Computed values

r2SCAN predicts that orthorhombic K2YF5 (potassium yttrium pentafluoride) [Pnma, orthorhombic] has a static permittivity of 6.4.